LaNiRhSnP in #129 by r²SCAN -> electronic DOS at the Fermi energy 0.58 per eV per atom
ScAgGa in #44 by r²SCAN -> electronic DOS at the Fermi energy 0.39 per eV per atom